DFT results

HSE run on Hf4Ti4NiPd3 in Pm, monoclinic (remark: doubtful: it includes the strain energy of another functional's geometry) finished: mixing energy relative to HfTiNi and HfTiPd in the Pnma structure = 2.615 meV per atom